First-principles data

PET-OMAD-S (machine-learned potential) run on InAlSb2 (R3m), (11-20) slab, 6.8-Å-thick slab finished: surface energy = 0.51 J/m2
DFT-LDA run on SnGeO4 (Cmmm) (remark: doubtful: it includes the strain energy of another functional's geometry) finished: formation energy = -2.04 eV/atom